DFT results

MACE-MPA-0 (machine-learned potential) predicts that the (0001) surface of Hf (space group P6/mmm) (16.2 Å film) has a surface energy σ of 1.9 J/m^2.
DFT-PBE predicts that the (010) orthorhombic Ca2SnGe surface (space group Amm2) (7.1 Å film) has a density of states N(E) averaged over approximately EF ± 0.2 eV of 0.659 states/eV per atom.
PBE+rVV10L predicts that the (001) rutile germanium dioxide surface (8.7 Å film) (remark: doubtful: it includes the strain energy of another functional's geometry) has a surface energy σ of 2.1 J/m^2.
revPBE+D3 gives MgCdI4 (space group P21/m) an electron effective mass m* of 0.34 m0.
r²SCAN+rVV10 predicts that Hf substituting for Ti (site 3 of 3) in Ti3VAl2C2 (space group P3m1) (1 in 12) has a substitution energy of 0.4 eV.
DFT-PBE predicts that HfZrGeSiO8 (space group I-4) (remark: doubtful) has an orientationally averaged effective hole mass (harmonic average) of 1.552 m0.
DFT (LDA) gives a 2D sheet of hexagonal BN (boron nitride) (space group P-6m2) (3 layers) a cleavage energy Ecl of 0.2 J/m^2.
DFT (r2SCAN) predicts that the (100) tetragonal LaRh2B2C surface (space group I4/mmm) (7.7 Å film) (remark: doubtful: it includes the strain energy of another functional's geometry) has a surface energy σ of 1.9 J/m^2.
DFT-PBE predicts that carbon at the germanium position in rhombohedral Si2GeSn (space group R3m) (1 in 7) has a density of states N(E) averaged over approximately EF ± 0.4 eV of 0.069 states/eV per atom.
DFT (LDA) gives a neutral Li interstitial in InAl2As3 (space group P3m1) (24-atom cell, from the pure elements) (remark: doubtful) an energy of formation of 0.0 eV.
DFT-PBEsol gives a neutral hafnium-on-niobium antisite (site 1 of 3) in monoclinic HfZr2Nb3N6 (space group Pm) (24-atom cell, from the pure elements) an energy of formation of -1.2 eV.
DFT-PBEsol gives trigonal WMoN2 (space group P3m1) a lattice parameter a of 5.677 Å and a c-axis lattice parameter of 5.676 Å.
SevenNet-l3i5 (machine-learned potential) predicts that monoclinic Hf2Sn2S5O3 (space group Cm) has a formation energy per atom of -1.4 eV per atom.
revPBE predicts that mawbyite (H2PbFe2As2O10) (remark: not the ground state) has a maximum site-projected spin moment of 4.059 Bohr magnetons.
DFT-PBEsol gives monoclinic Mn3VIn2B4 (space group Cm) a formation energy per atom of -0.3 eV per atom.
DFT (LDA) predicts that germanium at the silicon position (next to 2 Si, 4 Ti and 3 Zr) in orthorhombic ZrTiSi2 (space group Pmn21) (25% Ge) has a density of states N(E) averaged over approximately EF ± 0.4 eV of 0.353 states/eV per atom.
optB88-vdW predicts that the (010) monoclinic hafnium oxide surface (5.2 Å film) has a VBM depth below vacuum of 4.0 eV.
DFT-PBEsol gives orthorhombic FeNiB (space group Ima2) a density of states N(E) averaged over approximately EF ± 0.2 eV of 0.789 states/eV per atom, an electron spin polarization in an energy window around EF of -37.48 % and a maximum site-projected spin moment of 1.863 Bohr magnetons.
SevenNet-l3i5 (machine-learned potential) predicts that the (100) facet of orthorhombic BiInO3 (bismuth indate) (space group Pnma) (12.2 Å film) has a surface energy σ of 0.6 J/m^2.
PBE+D3(BJ) gives a 2D sheet of hexagonal MoPI (space group P63mc) (1 layer) a ⟨dNN⟩ of 2.555 Å, a distance between the outermost atomic planes of 3.457 Å and a lattice parameter a of 3.403 Å.
EAM (force field) predicts that cubic WAu3 (space group Fm-3m) (remark: doubtful: the cell and its end members may not have kept one structure) has an enthalpy of mixing ΔH_mix with respect to pure Im-3m gold and Im-3m tungsten of 416.1 meV/atom.
PET-MAD-S 1.6 (machine-learned potential) predicts that the (010) orthorhombic PdSn surface (8.0 Å film) has a surface energy σ of 1.1 J/m^2.
optB86b-vdW predicts that a 2D sheet of tetragonal bismuth oxybromide (3 layers) has a VBM depth below vacuum of 7.3 eV. Measurements on BiOBr (P4/nmm) find an ionisation energy of 5.94 eV (as-prepared powder, UPS).
PET-OMat-S (machine-learned potential) gives tetragonal Ta2NbC2Si (space group I4mm) (remark: without LO-TO splitting) a highest phonon wavenumber at q = 0 (without LO–TO splitting) of 653 cm-1.